Compound	System	Functional	Remark	Infrared intensity (per cell, summed over both in-plane directions) [km/mol]
amorphous SiO2 with 4.1 OH/nm²	band of the bend of OH bonded to Si (mixed with the Si-O stretch of OH bonded to Si; the 2nd highest in wavenumber of 3 such; one mode per cell) at the reacting site before the step O-H* + O-Hf(OH)3* → (O)2Hf(OH)2* + H2O (earlier: HfCl4 binds at O-H and loses Cl as HCl, then H2O replaces the grafted group's Cl with OH, releasing HCl (three times)), 1.5 nm² per periodic cell	DFT-PBEsol	not checked against measurements; one small patch, and a learned potential made the glass; rough, from few k-points	120